HSE06 on r²SCAN geometries gives a Zn atom (bonded to 4 O; 3.42 Å from the defect) (the lower in coupling of 2 such) at an O vacancy holding one H (charge -1; as H on metal; the missing O was bonded to 4 Zn; nearest metals Zn at 1.8 Å, Zn at 1.8 Å, Zn at 2.0 Å, Zn at 2.1 Å and Zn at 2.9 Å) in amorphous indium zinc oxide with an atomic In:Zn ratio of 1:2 (remark: such values missed their lab check; a learned potential made the glass; it may ionize in a larger cell; metals trap two of the electrons, and in HSE06 such forms are almost never as stable as charge +1) a ⁶⁷Zn NQCC (C_Q) of -23.7 MHz.